Simulation summary

compound, space group, system, functional, remark, surface energy [J/m2]
Y3Cu2Zn4 (001) surface, No. 12, 15.1 Å thick, PET-MAD-S 1.6 (machine-learned potential), -, 1.04
YFe2Ge2 (100) surface, No. 139, 3.9 Å thick, CHGNet 0.3.0 (machine-learned potential), -, 0.99
Ti2NbSn, Ama2, "(110) surface, 4.3 Å film", PET-OMat-S (machine-learned potential), -, 1.55
La4Sc (110) surface, No. 139, 7.7 Å thick, hybrid DFT (HSE06), doubtful: it includes the strain energy of another functional's geometry, 0.82
Ba4InO (001) surface, No. 88, 4.5 Å thick, vdW-DF, doubtful: it includes the strain energy of another functional's geometry, 0.58
BaCaLa (100) surface, No. 129, 3.9 Å thick, r²SCAN+SOC, doubtful: a label or description may not fit the structure that was computed, 0.48
Ca2Pb (dicalcium plumbide), No. 62, "(100) facet, 18.4 Å thick", hybrid DFT (HSE06), doubtful: it includes the strain energy of another functional's geometry, 0.59
PdAu4Ag3, I4/mmm, "(100) surface, 10.1 Å film", DFT (r2SCAN), -, 1.11
AuInSb, F-43m, "(110) surface, 9.4 Å film", hybrid DFT (HSE06), doubtful: it includes the strain energy of another functional's geometry, 0.39
ordered Cd0.5Zn0.5Se (100) surface, No. 31, 6.2 Å thick, PET-OMAD-S (machine-learned potential), -, 0.32
LaAuAs (11-20) surface, No. 156, 8.8 Å thick, PET-OMAD-S (machine-learned potential), -, 0.75
Rb2OsCl4Br2 (101) surface, No. 139, 11.6 Å thick, DFT (LDA), doubtful: it includes the strain energy of another functional's geometry, 0.14
BeCdSe2 (010) surface, No. 26, 13.9 Å thick, hybrid DFT (HSE06), -, 0.39
LiScPdSn (110) surface, No. 216, 9.1 Å thick, PET-OMAD-S (machine-learned potential), -, 1.17
Cs3F2Cl (10-10) surface, No. 164, 11.4 Å thick, SevenNet-l3i5 (machine-learned potential), -, 0.27
Ag3Zn3Ga2 (010) surface, No. 12, 5.1 Å thick, DFT (PBEsol), -, 0.96
TaNiSi, R-3m, "(10-11) surface, 9.9 Å film", hybrid DFT (HSE06), doubtful: it includes the strain energy of another functional's geometry, 2.37
Fe5Rh, C2/m, "(100) surface, 17.2 Å film", MACE-MPA-0 (machine-learned potential), -, 2.43
TaWCo4, P63mc, "(10-10) surface, 4.0 Å film", hybrid DFT (HSE06), doubtful: it includes the strain energy of another functional's geometry, 1.29
BaAuZn2Si (100) surface, No. 107, 8.8 Å thick, PET-OMat-S (machine-learned potential), -, 0.63
Zr5Ru (100) surface, No. 12, 15.4 Å thick, r²SCAN+SOC, doubtful: it includes the strain energy of another functional's geometry, 1.61
SrRuGe3 (100) surface, No. 107, 13.3 Å thick, HISS, doubtful: it includes the strain energy of another functional's geometry, 0.93
Fe2Pd7, Fmmm, "(001) surface, 11.6 Å film", EAM (force field), -, 1.71
ZrAu (101) surface, No. 123, 9.8 Å thick, rSCAN, doubtful: it includes the strain energy of another functional's geometry, 1.48
AuAg4Al (010) surface, No. 65, 18.8 Å thick, MACE-MPA-0 (machine-learned potential), -, 0.87
LaZnPS (11-20) surface, No. 166, 8.6 Å thick, DFT (r2SCAN), -, 0.52
BaZn2Bi2 (100) surface, No. 139, 10.0 Å thick, DFT (PBEsol), -, 0.43
Ti6RhNi5 (100) surface, No. 12, 19.1 Å thick, BEEF-vdW, doubtful: it includes the strain energy of another functional's geometry, 1.87
InGeTe3, P21/m, "(010) surface, 8.5 Å film", vdW-DF3-opt1, doubtful: it includes the strain energy of another functional's geometry, 0.40
Sr2MgAg (110) surface, No. 123, 5.5 Å thick, hybrid DFT (HSE06), doubtful: it includes the strain energy of another functional's geometry, 0.41
Ir2Rh3, P21/m, "(010) surface, 5.7 Å film", hybrid DFT (HSE06), doubtful: it includes the strain energy of another functional's geometry, 2.95
Pd2AsTe (11-20) surface, No. 187, 4.0 Å thick, PET-MAD-S 1.6 (machine-learned potential), -, 0.49